BaCd2 (Imma) | DFT-r2SCAN | ΘD (elastic) 108.0 K
NaPdSb (P63/mmc) | DFT-HSE06 | E_f -0.50 eV/atom
Sr3Ru2Se7 (I4/mmm) | DFT-PBEsol | E_f -0.91 eV/atom
YInS3 (Cmc21) | PET-OMAD-S+D3(BJ) (machine-learned potential) | V/N 24.2 Å³ per atom
HgBeP (P63/mmc) | DFT (LDA) | E_f 0.08 eV/atom
Cs2CrBr6 (Fm-3m) | r2SCAN+SOC | DOS within ~0.2 eV of EF 1.425 states/eV per atom | largest atomic spin magnetic moment 2.916 Bohr magnetons | maximum magnitude of the site-projected orbital moment 0.035 Bohr magnetons
Nb5O2 (I4/mmm) | r2SCAN+D3(BJ) | wavenumber of the lowest-lying optical phonon at the Brillouin zone centre (negative if imaginary) 74.87 cm-1
Zr5SSe9 (P3m1), -3% biaxial strain in the (0001) plane, other dimensions held | HSE06+D3 | calculated Eg^dir 1.538 eV | average in-plane stress (σxx + σyy)/2 (tensile > 0) -4.722 GPa
NbPt4SSe9 (P3m1) | DFT-HSE06 | calculated band gap Eg 0.00 eV
Si2H7NS (Cc), (001) in-plane biaxial strain of -0.75% | rVV10 (remark: doubtful: the cells may differ in a second way, such as a distortion that only some of them made, so their differences needn't come from the stated change) | calculated Eg^dir 2.951 eV
cesium uranyl tetrachloride (C2/m), +4.5% equibiaxial strain in (010), other strain components zero | M05 | calculated Eg^dir 5.061 eV
Au6ZnGa (Cmmm) | vdW-DF3-opt2 | DOS within ~0.4 eV of EF 0.282 states/eV per atom
TaPd2Cu (P4/mmm) | PET-OMat-S (machine-learned potential) | Voigt–Reuss–Hill shear modulus 68.27 GPa | Young's modulus (Voigt–Reuss–Hill average) 181.0 GPa | elastic stiffness constant C11 277.6 GPa | elastic stiffness constant C12 104.7 GPa | elastic stiffness constant C13 144.3 GPa | elastic stiffness constant C33 215.2 GPa
Hf2Ir2Co2InSi (P-4m2) | DFT-PBEsol | E_f -0.47 eV/atom
Ni5Au2Sb (I4/mmm) | DFT-r2SCAN | elastic stiffness constant C33 206.1 GPa | elastic stiffness constant C44 88.64 GPa | polycrystalline Poisson's ratio ν (Hill average) 0.374 | vL (polycrystal) 4.468 km/s | transverse wave speed cT in a polycrystalline solid 2.006 km/s | ΘD (elastic) 284.6 K
MgNiSn2O6 (R3), ferromagnetic (10-11) planes stacked antiferromagnetically | DFT-PBEsol | largest atomic spin magnetic moment 1.564 Bohr magnetons | total energy minus that of the run with ferromagnetic starting moments -1.57 meV per Ni atom
Ba4N2HCl (R-3m) | PET-OMAD-S (machine-learned potential) | Voigt–Reuss–Hill shear modulus 20.34 GPa | Young's modulus (Voigt–Reuss–Hill average) 50.97 GPa | elastic stiffness constant C11 65.75 GPa | elastic stiffness constant C12 22.19 GPa | elastic stiffness constant C13 20.41 GPa | elastic stiffness constant C33 53.60 GPa
monoclinic indium digermanate | DFT-PBEsol (remark: doubtful) | mean distance to the closest neighbouring atom 1.823 Å
BiGa2FeO6 (R3) | PBEsol+U (remark: not the ground state) | largest atomic spin magnetic moment 4.136 Bohr magnetons
Cs3RbSe2 (Ibam) | PBEsol+D3(BJ) (remark: doubtful: it includes the strain energy of another functional's geometry) | energy relative to the ordered P-4m2 structure -3.454 meV/atom
MnCu2TeO6 (R3), -0.75% biaxial strain in the (0001) plane | MS-PBEl | DOS within ~0.2 eV of EF 0.523 states/eV per atom | near-EF spin polarization 61.52 % | largest atomic spin magnetic moment 3.046 Bohr magnetons
Mg3Zn3Se5Te (P3m1) | DFT-r2SCAN | V/N 25.5 Å³ per atom
B2Sc3N4P (I-4m2) | rMS-RPBEl | V/N 12.3 Å³ per atom
GdAu6Si2 (P4/mmm) | SCAN+rVV10 (remark: doubtful: it relaxed to a cell whose proportions differ from the given one's by over 8%) | DOS within ~0.2 eV of EF 0.329 states/eV per atom | near-EF spin polarization 3.60 % | largest atomic spin magnetic moment 6.896 Bohr magnetons